cubic K<sub>4</sub>S<sub>4</sub>Sn in P-43m / DFT-LDA / computed band gap 1.70 eV
trigonal BFeN<sub>2</sub> in P-3m1, 4 GPa / rev-vdW-DF2 / computed band gap 0.00 eV
Mo6PtAl in P-4m2, +3% uniaxial strain along [100] / GGA-PBEsol / computed band gap 0.00 eV
InAlO3 in C2/m / HSE06@PBE / computed band gap 3.82 eV